[GGA-PBE] tetragonal CaMgPb (P4/nmm): magnetic moment = 0.00 μB/atom
[optB86b-vdW] YCuCl (P-3m1): magnetic moment = 0.00 μB/atom
[r²SCAN] rhombohedral K2NbO6V (R3m): magnetic moment = 0.00 μB/atom
[r²SCAN] Zr3Re2In (P4/mmm): magnetic moment = 0.00 μB/atom
[GGA-PBE] tetragonal AgPS4Zn (I-4): magnetic moment = 0.00 μB/atom
[BEEF-vdW] orthorhombic C4Lu2OsSc (Immm): magnetic moment = 0.00 μB/atom
[r²SCAN] monoclinic Ba3CaMoO7 (P21/m): magnetic moment = 0.00 μB/atom
[r²SCAN] rhombohedral F13H8Th3Y3 (R3m): magnetic moment = 0.00 μB/atom